Q: What does PBEsol give for tetragonal Cs$_2$CuF$_6$Sb (#123)?
A: The ΔH$_f$ is -2.17 eV/atom.